Task: estimate the DFT (r2SCAN) result for the (331) surface of Ni6GaSi in Fm-3m.
Answer: surface energy 2.25 J m⁻²

Q: What does r2SCAN+U give for a (131)-oriented surface of Fe1 Li4 O6 Sb1 in #5?
A: The surface energy is 0.95 J m⁻².

Task: estimate the r2SCAN+rVV10 result for a (013)-oriented surface of In4 La3 Mg7 in #71.
Answer: surface energy 1.02 J m⁻²

Q: What does r2SCAN+rVV10 give for a (010)-oriented surface of Cd1 In1 Sb1 Te1 in #29?
A: The surface energy is 0.32 J m⁻².

Task: estimate the r2SCAN+U result for the (121) surface of LiNiAsO4 in Imma.
Answer: surface energy 1.19 J m⁻²

Q: What does DFT (r2SCAN) give for a (101)-oriented surface of Be1 Cd1 Ge2 N4 in #82 (remark: may be polar)?
A: The surface energy is 1.84 J m⁻².

Task: estimate the DFT (r2SCAN) result for the (30-31) surface of D019 YAl3 in P63/mmc.
Answer: surface energy 1.29 J m⁻²

Q: What does r2SCAN+rVV10 give for the (10-13) surface of SrAg2Se2 in P-3m1?
A: The surface energy is 0.56 J m⁻².